Cs₂MnPF (P4/nmm, #129) by r²SCAN -> maximum atomic magnetic moment μ_max 3.90 Bohr magnetons, magnetic polarization J 0.00 T, E(lowest non-FM order) − E(FM) -431 meV per magnetic atom